{"formula": "C28H24N2S2", "sg": "P-1", "xc": "r2SCAN+rVV10 shifted to the HSE06 gap", "V_d": 5.7}